Relaxed structures from a DFT study of an O vacancy near the interface of SiO2 on the polar faces of 4H-SiC

They can include metastable forms and reference structures, such as a clean host or a free molecule. Learned potentials proposed many of the starting structures, and made any amorphous part.

A reaction's end (C91FH9O62Si120), relaxed in r2SCAN:
283
Lattice="11.0972 0 0 -0.4268 11.089 0 -0.8096 0.6209 25.9901" pbc="T T T"
C 4.068 4.632 0.515
C 4.934 1.633 0.644
C 3.172 7.621 0.623
C 7.961 1.038 0.734
C 0.975 5.297 0.723
C 6.159 6.862 0.699
C 8.276 9.029 0.691
C 2.32 10.557 0.748
C 10.852 0.111 0.753
C 1.889 2.38 0.753
C 10.015 3.048 0.778
C 7.035 3.888 0.775
C 9.186 6.065 0.802
C 0.184 8.287 0.794
C 5.305 9.814 0.773
Si 3.628 2.895 1.234
Si 2.756 5.85 1.169
Si 6.597 2.173 1.346
Si 5.743 5.129 1.298
Si 7.856 7.321 1.343
Si 4.878 8.084 1.328
Si 1.896 8.816 1.336
Si 7.033 10.32 1.266
Si 1.461 0.659 1.371
Si 0.607 3.576 1.379
Si 8.74 4.316 1.383
Si -0.224 6.583 1.427
Si 9.983 9.499 1.368
Si 4.035 11.04 1.355
Si 9.634 1.362 1.49
C 2.749 5.842 3.123
C 6.592 2.151 3.232
C 3.618 2.897 3.16
C 5.728 5.112 3.195
C 7.875 7.319 3.227
C 4.876 8.072 3.212
C 1.903 8.804 3.225
C 7.032 10.311 3.186
C 4.033 11.035 3.235
C 1.467 0.667 3.252
C 9.6 1.387 3.324
C 0.617 3.607 3.257
C 8.735 4.356 3.256
C -0.223 6.571 3.281
C 9.998 9.521 3.251
Si 5.307 3.386 3.841
Si 2.338 4.125 3.818
Si 4.446 6.341 3.821
Si 1.494 7.072 3.847
Si 6.589 8.57 3.832
Si 6.168 0.428 3.857
Si 3.182 1.177 3.852
Si 0.208 1.894 3.916
Si 8.296 2.632 3.886
Si 10.443 4.843 3.887
Si 7.437 5.595 3.852
Si 9.58 7.804 3.883
Si 3.603 9.306 3.861
Si 0.616 10.026 3.874
Si 8.723 10.75 3.893
C 6.164 0.418 5.75
C 5.307 3.382 5.741
C 2.337 4.126 5.73
C 7.437 5.598 5.743
C 4.448 6.345 5.726
C 1.487 7.074 5.743
C 6.585 8.566 5.732
C 3.178 1.173 5.755
C 0.195 1.898 5.79
C 8.291 2.633 5.766
C 10.437 4.851 5.766
C 9.579 7.808 5.766
C 3.602 9.305 5.756
C 0.615 10.03 5.77
C 8.718 10.756 5.774
Si 1.475 0.67 6.401
Si 9.572 1.397 6.385
Si 6.579 2.139 6.376
Si 3.607 2.894 6.385
Si 0.634 3.63 6.38
Si 8.722 4.363 6.372
Si 5.724 5.113 6.36
Si 2.756 5.845 6.381
Si -0.223 6.58 6.371
Si 7.859 7.33 6.363
Si 4.879 8.069 6.37
Si 1.901 8.8 6.387
Si 10.003 9.533 6.398
Si 7.009 10.279 6.393
Si 4.031 11.028 6.388
C 8.722 4.363 8.249
C 5.718 5.116 8.245
C -0.222 6.586 8.247
C 7.853 7.338 8.24
C 1.47 0.674 8.29
C 9.566 1.396 8.257
C 6.571 2.131 8.259
C 3.604 2.89 8.284
C 0.635 3.632 8.258
C 2.75 5.846 8.279
C 4.878 8.069 8.265
C 1.897 8.801 8.277
C 10 9.539 8.283
C 7.005 10.284 8.285
C 4.027 11.026 8.285
Si 6.983 3.862 8.841
Si 9.152 6.12 8.832
Si 7.862 0.921 8.917
Si 4.872 1.657 8.942
Si 1.9 2.406 8.926
Si 10.029 3.112 8.852
Si 4.023 4.612 8.92
Si 1.042 5.351 8.914
Si 6.155 6.837 8.892
Si 3.179 7.571 8.918
Si 0.188 8.306 8.905
Si 8.284 9.053 8.911
Si 5.3 9.789 8.924
Si 2.323 10.527 8.916
Si -0.675 11.27 8.909
C 10.037 3.102 10.713
C 6.972 3.853 10.692
C 9.148 6.129 10.681
C 7.859 0.927 10.827
C 1.894 2.415 10.833
C 4.024 4.614 10.828
C 1.038 5.349 10.825
C 6.153 6.836 10.79
C 3.181 7.575 10.823
C 0.18 8.302 10.796
C 8.277 9.056 10.811
C 5.297 9.791 10.83
C 2.317 10.529 10.802
C -0.683 11.28 10.798
C 4.865 1.658 10.873
Si 8.719 4.362 11.109
Si 1.46 0.677 11.408
Si 9.567 1.431 11.449
Si 5.758 5.098 11.394
Si -0.271 6.569 11.407
Si 7.866 7.308 11.402
Si 1.884 8.806 11.425
Si 9.999 9.55 11.407
Si 6.59 2.168 11.46
Si 3.585 2.907 11.511
Si 0.59 3.627 11.464
Si 2.751 5.852 11.459
Si 4.888 8.069 11.47
Si 6.998 10.292 11.464
Si 4.011 11.005 11.485
C 8.723 4.349 12.833
C 1.459 0.675 13.258
C 5.799 5.087 13.273
C -0.3 6.541 13.31
C 7.882 7.281 13.302
C 1.865 8.804 13.297
C 9.997 9.566 13.276
C 9.554 1.458 13.409
C 6.601 2.185 13.396
C 0.547 3.626 13.422
C 2.769 5.869 13.363
C 4.904 8.067 13.413
C 6.989 10.3 13.368
C 4.005 10.989 13.404
C 3.562 2.926 13.485
Si 7.62 5.446 13.809
Si 8.338 2.886 13.885
Si 10.18 4.798 13.864
Si 4.541 6.31 13.921
Si 1.407 7.084 13.907
Si 9.58 7.823 13.864
Si 0.602 10.048 13.902
Si 8.71 10.789 13.942
Si 6.128 0.456 14.021
Si 3.138 1.14 13.967
Si 0.193 1.857 13.97
Si 5.332 3.421 13.97
Si 6.644 8.539 13.988
Si 3.54 9.23 14.037
Si 2.224 4.213 14.059
C 8.703 4.411 15.158
H 1.242 7.178 15.351
O 4.812 6.188 15.549
O 9.522 7.959 15.496
O 0.661 10.196 15.544
O 5.917 0.556 15.647
O 2.94 0.959 15.59
O 0.314 1.551 15.602
O 5.519 3.634 15.604
O 6.975 8.585 15.625
O 8.72 10.539 15.576
O 1.956 4.578 15.658
O 3.326 8.98 15.662
Si 8.48 9.03 16.147
Si 1.491 0.55 16.243
H 8.683 4.449 16.244
Si 5.208 4.942 16.511
H 10.337 1.697 17.035
O 2.472 6.765 17.049
Si 2.417 5.161 17.107
Si 3.108 8.245 17.104
Si 6.071 0.867 17.233
F 1.816 2.552 17.154
O 7.384 1.821 17.344
O 3.9 4.57 17.381
O 6.301 5.305 17.641
O 4.58 8.153 17.749
O 8.758 8.987 17.717
O 1.21 11.364 17.836
O 9.972 1.498 17.911
H 2.373 2.356 17.921
O 5.915 10.482 17.913
O 2.144 9.03 18.139
Si 8.59 2.156 18.371
O 8.755 3.777 18.486
O 1.629 4.738 18.464
Si 5.548 9.069 18.642
O 8.96 6.492 18.686
Si 4.727 2.128 18.936
Si 8.39 7.996 18.938
O 6.781 8.101 19.032
Si 1.476 10.237 18.974
O 3.121 2.614 19.186
Si 5.942 4.996 19.231
O 5.605 3.416 19.325
Si 8.752 5.074 19.46
Si 2.027 3.755 19.701
H 4.861 5.833 19.742
O 0.06 9.932 19.67
O 8.172 1.468 19.778
O 4.794 9.447 20.013
O 5.022 1.057 20.104
O 7.277 5.207 20.126
O 0.673 3.005 20.191
O 2.485 10.655 20.2
O 9.024 8.56 20.3
O 9.881 4.845 20.589
Si 4.056 10.727 20.643
Si 10.078 9.655 20.837
O 2.58 4.617 20.974
Si 8.703 1.173 21.268
Si -0.428 3.59 21.254
O 9.251 10.965 21.306
O 9.618 2.454 21.682
O 1.095 6.683 21.753
O -0.24 8.999 22.095
O 7.383 0.982 22.214
Si 1.708 5.245 22.207
O 4.538 10.742 22.187
O 0.463 4.21 22.48
Si 0.213 7.609 22.756
Si 5.649 11.558 23.056
O 9.987 6.755 23.184
O 2.534 5.537 23.561
O 5.244 1.591 23.838
O 8.832 4.452 24.094
O 1.147 7.902 24.05
O 4.099 3.702 24.223
O 9.762 2.029 24.303
O 5.094 5.985 24.322
O 3.943 8.177 24.265
O 6.682 8.245 24.279
O 2.386 10.105 24.324
O 8.716 10.373 24.326
O 6.17 10.65 24.274
O 0.005 11.243 24.323
O 2.638 1.572 24.356
Si 9.597 5.864 24.467
Si 3.693 5.177 24.634
Si 4.083 2.206 24.751
Si 5.327 7.512 24.823
Si 2.446 8.552 24.764
Si 7.319 9.673 24.827
Si 1.505 11.314 24.896
Si 9.637 11.626 24.879
Si 8.8 3.116 25.042
O 7.449 2.135 25.324
O -0.089 5.653 25.284
O 8.559 6.763 25.342
H 0.999 3.014 25.648
H 6.255 4.498 25.67
H -0.645 8.861 25.689
H 4.464 10.445 25.67

A reaction's end (C91FH9O62Si120), relaxed in r2SCAN:
283
Lattice="11.0972 0 0 -0.4268 11.089 0 -0.8096 0.6209 25.9901" pbc="T T T"
C 4.042 4.64 0.521
C 4.913 1.645 0.638
C 3.156 7.631 0.636
C 7.948 1.044 0.729
C 0.95 5.311 0.731
C 6.138 6.865 0.698
C 8.25 9.035 0.681
C 10.834 0.114 0.764
C 1.869 2.386 0.759
C 9.996 3.059 0.789
C 7.018 3.893 0.774
C 9.157 6.07 0.835
C 0.163 8.291 0.804
C 5.291 9.82 0.777
C 2.301 10.563 0.758
Si 3.609 2.902 1.237
Si 2.736 5.859 1.176
Si 6.58 2.177 1.337
Si 5.723 5.132 1.295
Si 4.863 8.089 1.333
Si 1.877 8.821 1.344
Si 7.018 10.325 1.269
Si 1.444 0.663 1.378
Si 0.59 3.584 1.382
Si 8.719 4.319 1.399
Si -0.245 6.59 1.441
Si 7.832 7.329 1.35
Si 9.961 9.501 1.368
Si 4.019 11.047 1.353
Si 9.618 1.368 1.492
C 2.738 5.841 3.129
C 6.584 2.146 3.228
C 3.609 2.894 3.164
C 5.719 5.108 3.195
C 7.862 7.319 3.234
C 4.868 8.07 3.217
C 1.893 8.802 3.232
C 7.024 10.308 3.189
C 4.025 11.033 3.235
C 1.458 0.665 3.258
C 9.592 1.385 3.328
C 0.609 3.606 3.261
C 8.724 4.35 3.269
C -0.234 6.569 3.293
C 9.986 9.517 3.253
Si 5.301 3.381 3.84
Si 2.331 4.121 3.822
Si 4.439 6.337 3.823
Si 6.581 8.568 3.837
Si 6.161 0.425 3.856
Si 3.175 1.173 3.854
Si 0.201 1.891 3.918
Si 8.288 2.626 3.889
Si 10.435 4.839 3.893
Si 7.428 5.591 3.854
Si 1.486 7.068 3.853
Si 9.57 7.801 3.887
Si 3.597 9.303 3.862
Si 0.607 10.022 3.877
Si 8.717 10.746 3.895
C 5.309 3.369 5.742
C 2.339 4.114 5.734
C 7.438 5.585 5.746
C 4.45 6.333 5.728
C 1.49 7.063 5.748
C 6.586 8.555 5.737
C 6.166 0.406 5.751
C 3.18 1.161 5.759
C 0.197 1.886 5.794
C 8.292 2.619 5.77
C 10.439 4.838 5.771
C 9.58 7.797 5.77
C 3.604 9.294 5.758
C 0.617 10.019 5.772
C 8.72 10.744 5.777
Si 1.479 0.656 6.403
Si 9.576 1.383 6.386
Si 6.582 2.125 6.378
Si 3.61 2.881 6.386
Si 0.637 3.616 6.382
Si 8.725 4.348 6.373
Si 5.726 5.099 6.361
Si 2.76 5.832 6.382
Si -0.219 6.567 6.372
Si 7.861 7.315 6.363
Si 4.881 8.056 6.371
Si 1.905 8.787 6.389
Si 10.008 9.52 6.398
Si 7.012 10.267 6.394
Si 4.034 11.015 6.389
C 5.729 5.095 8.246
C -0.21 6.565 8.248
C 7.865 7.315 8.238
C 1.483 0.653 8.295
C 9.581 1.374 8.259
C 6.584 2.111 8.262
C 3.616 2.869 8.287
C 0.647 3.611 8.261
C 8.734 4.34 8.25
C 2.762 5.825 8.281
C 4.889 8.048 8.267
C 1.911 8.782 8.281
C 10.016 9.52 8.282
C 7.018 10.263 8.287
C 4.038 11.005 8.288
Si 6.996 3.842 8.84
Si 9.166 6.096 8.83
Si 7.879 0.901 8.917
Si 4.886 1.635 8.943
Si 1.913 2.384 8.928
Si 10.043 3.088 8.854
Si 4.037 4.591 8.921
Si 1.057 5.328 8.914
Si 6.167 6.814 8.891
Si 3.192 7.548 8.919
Si 0.202 8.283 8.902
Si 8.303 9.027 8.901
Si 5.312 9.767 8.923
Si 2.338 10.506 8.921
Si -0.659 11.248 8.912
C 10.059 3.07 10.717
C 6.993 3.828 10.691
C 9.171 6.094 10.679
C 7.888 0.898 10.827
C 1.915 2.386 10.835
C 4.045 4.586 10.831
C 1.06 5.318 10.824
C 6.174 6.808 10.788
C 3.202 7.543 10.826
C 0.205 8.271 10.792
C 8.31 9.017 10.792
C 5.32 9.761 10.829
C 2.341 10.502 10.812
C -0.657 11.25 10.807
C 4.888 1.629 10.875
Si 8.741 4.33 11.111
Si 1.485 0.651 11.419
Si 5.779 5.07 11.396
Si -0.247 6.535 11.402
Si 7.892 7.273 11.391
Si 1.907 8.774 11.423
Si 10.026 9.515 11.401
Si 7.038 10.248 11.433
Si 9.597 1.399 11.461
Si 6.617 2.142 11.452
Si 3.606 2.879 11.509
Si 0.611 3.596 11.464
Si 2.772 5.819 11.465
Si 4.91 8.036 11.47
Si 4.039 10.976 11.491
C 8.75 4.308 12.835
C 1.498 0.647 13.278
C 5.825 5.052 13.275
C -0.269 6.501 13.303
C 7.915 7.238 13.287
C 1.894 8.768 13.294
C 10.036 9.521 13.271
C 7.052 10.234 13.31
C 9.598 1.416 13.447
C 6.635 2.149 13.383
C 0.572 3.594 13.418
C 2.792 5.829 13.376
C 4.931 8.025 13.415
C 4.053 10.954 13.429
C 3.588 2.894 13.477
Si 7.646 5.407 13.809
Si 6.226 0.388 13.947
Si 8.371 2.849 13.896
Si 10.206 4.763 13.863
Si 4.564 6.269 13.935
Si 1.433 7.047 13.907
Si 9.613 7.776 13.853
Si 0.635 10.012 13.89
Si 8.751 10.732 13.938
Si 3.187 1.117 13.978
Si 0.242 1.841 14.006
Si 5.357 3.382 13.962
Si 6.678 8.49 13.966
Si 3.568 9.184 14.044
Si 2.243 4.17 14.066
C 8.728 4.381 15.161
H 1.266 7.13 15.353
O 9.561 7.881 15.489
O 0.686 10.172 15.537
O 2.998 0.976 15.614
O 5.514 3.589 15.591
O 4.803 6.135 15.563
O 7.005 8.513 15.602
O 8.758 10.444 15.568
O 5.88 11.436 15.566
O 0.466 1.621 15.665
O 1.937 4.464 15.68
O 3.301 8.905 15.653
Si 8.508 8.935 16.142
Si 1.561 0.498 16.227
H 8.707 4.424 16.248
Si 5.164 4.866 16.521
Si 6.771 0.652 17.058
O 8.132 1.508 17.145
Si 2.359 5.096 17.128
O 2.439 6.714 17.123
Si 3.053 8.221 17.121
H -0.382 1.887 17.225
O 3.841 4.537 17.38
F 5.764 1.721 17.618
O 6.219 5.194 17.689
O 8.764 8.906 17.713
H 3.691 2.091 17.823
O 4.531 8.238 17.764
O 1.24 11.452 17.826
O 6.237 10.371 17.896
O 2.025 9.043 18.067
O 10.455 1.901 18.159
Si 8.903 2.206 18.407
O 1.502 4.529 18.378
O 8.686 3.813 18.576
Si 5.592 9.067 18.639
O 8.878 6.478 18.793
Si 1.424 10.268 18.946
Si 8.359 7.995 18.984
O 6.749 8.031 19.057
Si 4.126 2.33 19.181
Si 5.694 5.038 19.265
O 5.118 3.561 19.524
Si 8.539 5.092 19.57
H 4.72 6.064 19.631
O -0.013 10.021 19.637
O 8.288 1.486 19.725
Si 1.68 3.803 19.836
O 4.852 1.077 19.908
O 2.692 2.572 19.906
O 4.858 9.554 19.975
O 7.038 5.186 20.153
O 2.434 10.556 20.19
O 0.252 3.245 20.317
O 8.966 8.667 20.311
Si 4.002 10.776 20.571
Si 10.029 9.764 20.838
O 9.511 4.994 20.854
O 2.248 4.848 20.957
Si 8.633 1.239 21.284
O 9.24 11.08 21.347
Si -0.733 3.774 21.476
O 0.95 6.841 21.835
O 9.364 2.57 21.851
O 7.264 0.978 22.125
O -0.314 9.142 22.127
O 4.433 10.833 22.13
Si 1.515 5.391 22.283
O 0.248 4.392 22.638
Si 0.092 7.767 22.833
Si 5.566 11.579 23.022
O 9.871 6.91 23.265
O 2.443 5.614 23.592
O 5.208 1.62 23.848
O 8.812 4.48 24.104
O 1.05 8.022 24.12
O 3.999 3.725 24.198
O 6.114 10.651 24.216
O 9.793 2.061 24.345
O 5.043 5.989 24.318
O 3.899 8.177 24.268
O 6.641 8.257 24.273
O 2.409 10.143 24.348
O 8.664 10.417 24.324
O -0.02 11.218 24.342
O 2.586 1.593 24.365
Si 9.546 5.91 24.487
Si 3.626 5.205 24.625
Si 4.032 2.233 24.742
Si 5.291 7.515 24.819
Si 2.417 8.586 24.783
Si 7.269 9.697 24.808
Si 1.482 11.323 24.905
Si 9.618 11.638 24.89
Si 8.795 3.138 25.05
O 7.453 2.134 25.319
O -0.131 5.698 25.29
O 8.482 6.755 25.378
H 0.981 3.017 25.654
H 6.245 4.509 25.669
H -0.661 8.861 25.7
H 4.453 10.451 25.674

A reaction's end (C91FH9O62Si120), relaxed in r2SCAN:
283
Lattice="11.0972 0 0 -0.4268 11.089 0 -0.8096 0.6209 25.9901" pbc="T T T"
C 4.06 4.648 0.502
C 3.167 7.636 0.624
C 7.957 1.053 0.742
C 4.93 1.646 0.654
C 0.972 5.311 0.73
C 6.155 6.876 0.703
C 8.27 9.046 0.696
C 10.849 0.126 0.762
C 1.884 2.394 0.76
C 10.011 3.062 0.786
C 7.03 3.902 0.78
C 9.185 6.081 0.803
C 0.18 8.303 0.801
C 5.301 9.83 0.78
C 2.316 10.572 0.756
Si 3.624 2.912 1.233
Si 2.753 5.865 1.17
Si 5.735 5.143 1.295
Si 7.853 7.336 1.344
Si 4.873 8.098 1.33
Si 1.893 8.831 1.34
Si 7.03 10.335 1.272
Si 1.457 0.673 1.378
Si 6.593 2.188 1.353
Si 0.603 3.59 1.386
Si 8.736 4.332 1.386
Si -0.227 6.598 1.432
Si 9.979 9.514 1.373
Si 4.03 11.055 1.363
Si 9.63 1.377 1.497
C 2.746 5.858 3.129
C 6.589 2.167 3.241
C 3.614 2.914 3.166
C 5.722 5.127 3.198
C 7.871 7.334 3.232
C 4.872 8.088 3.218
C 1.899 8.82 3.232
C 7.027 10.327 3.194
C 4.029 11.05 3.244
C 1.463 0.683 3.261
C 9.596 1.403 3.334
C 0.613 3.623 3.266
C 8.73 4.373 3.262
C -0.226 6.587 3.288
C 9.993 9.536 3.258
Si 5.303 3.403 3.846
Si 2.335 4.141 3.824
Si 4.442 6.357 3.826
Si 6.585 8.586 3.837
Si 6.164 0.444 3.865
Si 3.178 1.194 3.859
Si 0.204 1.91 3.924
Si 8.293 2.649 3.893
Si 10.439 4.859 3.893
Si 7.432 5.611 3.855
Si 1.491 7.087 3.853
Si 9.576 7.82 3.888
Si 3.6 9.322 3.868
Si 0.612 10.041 3.881
Si 8.719 10.766 3.901
C 2.334 4.143 5.74
C 4.445 6.362 5.734
C 6.58 8.583 5.74
C 6.16 0.435 5.76
C 3.175 1.19 5.766
C 0.191 1.915 5.801
C 8.287 2.65 5.776
C 5.303 3.399 5.75
C 10.433 4.867 5.775
C 7.432 5.614 5.75
C 1.484 7.091 5.753
C 9.575 7.825 5.774
C 3.598 9.322 5.766
C 0.611 10.047 5.78
C 8.714 10.773 5.784
Si 1.472 0.687 6.411
Si 9.568 1.414 6.394
Si 6.576 2.156 6.386
Si 3.603 2.911 6.394
Si 0.63 3.647 6.388
Si 8.717 4.38 6.38
Si 5.72 5.13 6.368
Si 2.753 5.862 6.389
Si -0.227 6.597 6.377
Si 7.854 7.346 6.37
Si 4.875 8.086 6.378
Si 1.897 8.817 6.396
Si 9.999 9.55 6.406
Si 7.004 10.296 6.403
Si 4.027 11.044 6.398
C 7.848 7.356 8.248
C 1.467 0.692 8.304
C 9.563 1.414 8.27
C 6.568 2.149 8.272
C 3.601 2.907 8.298
C 0.632 3.65 8.27
C 8.717 4.38 8.259
C 5.713 5.133 8.255
C 2.747 5.864 8.29
C -0.226 6.604 8.256
C 4.873 8.088 8.278
C 1.894 8.82 8.29
C 9.995 9.558 8.293
C 6.999 10.303 8.298
C 4.021 11.043 8.299
Si 9.147 6.138 8.84
Si 7.859 0.94 8.93
Si 1.897 2.424 8.937
Si 10.025 3.131 8.863
Si 6.979 3.88 8.852
Si 4.02 4.63 8.931
Si 1.04 5.37 8.922
Si 6.15 6.854 8.901
Si 3.175 7.588 8.929
Si 0.182 8.324 8.911
Si 8.278 9.071 8.919
Si 5.295 9.808 8.938
Si 2.319 10.546 8.931
Si -0.678 11.29 8.92
Si 4.869 1.673 8.954
C 10.034 3.122 10.726
C 6.967 3.871 10.705
C 9.142 6.147 10.691
C 7.859 0.948 10.845
C 1.891 2.434 10.849
C 4.02 4.632 10.844
C 1.036 5.37 10.835
C 6.147 6.854 10.8
C 3.176 7.592 10.838
C 0.172 8.321 10.801
C 8.269 9.075 10.819
C 5.291 9.811 10.849
C 2.312 10.549 10.825
C -0.685 11.301 10.814
C 4.864 1.673 10.89
Si 8.714 4.381 11.121
Si 1.455 0.7 11.426
Si 5.754 5.116 11.408
Si -0.277 6.588 11.414
Si 7.86 7.327 11.41
Si 1.874 8.821 11.432
Si 9.989 9.568 11.409
Si 9.568 1.453 11.467
Si 6.589 2.188 11.478
Si 3.585 2.923 11.521
Si 0.587 3.651 11.472
Si 2.748 5.869 11.476
Si 4.884 8.086 11.483
Si 6.994 10.313 11.479
Si 4.006 11.023 11.511
C 8.719 4.367 12.845
C 1.452 0.703 13.293
C 5.796 5.107 13.287
C -0.307 6.562 13.315
C 7.875 7.302 13.309
C 1.848 8.818 13.305
C 9.984 9.585 13.274
C 9.561 1.483 13.443
C 6.601 2.206 13.414
C 0.549 3.659 13.43
C 2.768 5.885 13.386
C 4.901 8.084 13.425
C 6.986 10.322 13.383
C 3.565 2.937 13.499
C 3.996 11.004 13.451
Si 7.617 5.467 13.821
Si 8.335 2.911 13.909
Si 10.174 4.824 13.873
Si 4.543 6.33 13.947
Si 1.396 7.094 13.923
Si 9.572 7.843 13.868
Si 0.581 10.061 13.889
Si 3.134 1.165 13.979
Si 0.194 1.911 13.995
Si 5.336 3.444 13.994
Si 6.641 8.56 14.003
Si 8.706 10.81 13.956
Si 6.136 0.48 14.06
Si 2.236 4.22 14.069
Si 3.524 9.225 14.052
C 8.701 4.439 15.171
H 1.23 7.157 15.37
O 9.521 7.98 15.497
O 0.593 10.221 15.539
O 5.512 3.666 15.623
O 4.823 6.215 15.571
O 6.979 8.606 15.635
O 3.252 8.917 15.648
O 8.734 10.558 15.586
O 5.948 0.595 15.678
O 2.887 1.008 15.653
O 0.386 1.705 15.661
O 2.023 4.472 15.691
Si 8.483 9.05 16.163
Si 1.388 0.542 16.255
H 8.68 4.48 16.256
Si 5.231 4.976 16.545
H 3.276 11.442 16.576
H 10.434 1.882 17.145
Si 2.436 5.137 17.123
O 2.453 6.748 17.107
Si 3.049 8.264 17.14
Si 6.148 0.884 17.291
O 7.495 1.817 17.293
O 3.934 4.622 17.435
F 3.671 10.946 17.355
O 6.338 5.334 17.658
O 8.79 9.001 17.723
O 4.531 8.247 17.769
O 1.117 11.483 17.84
O 6.117 10.496 17.941
O 10.051 1.563 17.972
O 1.984 9.043 18.088
O 1.565 4.535 18.342
Si 8.629 2.183 18.378
O 8.766 3.807 18.465
Si 5.59 9.112 18.626
O 9.012 6.514 18.685
Si 4.789 2.168 18.929
Si 8.403 8.003 18.935
O 6.788 8.077 18.986
Si 1.449 10.306 18.953
O 3.187 2.579 19.125
Si 5.992 5.035 19.263
O 5.645 3.465 19.374
Si 8.804 5.091 19.453
Si 2.047 3.622 19.617
O 0.046 10.023 19.69
O 8.186 1.49 19.775
H 4.93 5.896 19.771
O 4.856 9.494 20.007
O 5.068 1.086 20.104
O 7.343 5.244 20.141
O 2.512 10.673 20.141
O 0.703 2.897 20.187
O 9.024 8.584 20.297
O 9.959 4.819 20.544
Si 4.078 10.762 20.612
Si 10.074 9.679 20.845
O 2.55 4.604 20.851
Si -0.383 3.548 21.226
Si 8.696 1.188 21.273
O 9.228 10.968 21.338
O 9.624 2.461 21.687
O 1.104 6.675 21.718
Si 1.734 5.226 22.123
O -0.228 8.992 22.082
O 7.37 1.005 22.213
O 4.515 10.764 22.176
O 0.506 4.184 22.445
Si 0.233 7.598 22.731
Si 5.636 11.565 23.045
O 10.007 6.749 23.177
O 2.58 5.519 23.475
O 5.241 1.585 23.858
O 1.171 7.888 24.028
O 8.831 4.468 24.105
O 4.126 3.709 24.239
O 9.76 2.044 24.311
O 5.099 6 24.321
O 3.947 8.196 24.272
O 6.691 8.249 24.291
O 2.375 10.116 24.33
O 8.714 10.388 24.337
O 6.165 10.649 24.257
O 0.002 11.258 24.332
O 2.635 1.588 24.369
Si 9.608 5.875 24.468
Si 3.694 5.188 24.603
Si 4.084 2.213 24.761
Si 5.329 7.525 24.826
Si 2.445 8.561 24.76
Si 7.316 9.687 24.827
Si 1.502 11.328 24.902
Si 9.633 11.641 24.885
Si 8.797 3.131 25.048
O 7.448 2.148 25.334
O -0.08 5.661 25.291
O 8.578 6.784 25.345
H 0.992 3.028 25.655
H 6.25 4.508 25.676
H -0.649 8.876 25.695
H 4.462 10.464 25.676
